[SOGGA] CeSeH in P63/mmc, Te substituting for Se, 1 in 8: density of states N(E) averaged over approximately EF ± 0.4 eV = 2.152 states/eV per atom, DOS spin polarization near EF = 74.83 %, net spin magnetization integrated over the cell = 7.684 Bohr magnetons, maximum spin magnetic moment on a single atom = 0.874 Bohr magnetons
[rVV10] TaSn₃S₈ in P-3m1, point defect Se_S (site 4 of 4), substitution level 1/24: density of states N(E) averaged over approximately EF ± 0.4 eV = 0.223 states/eV per atom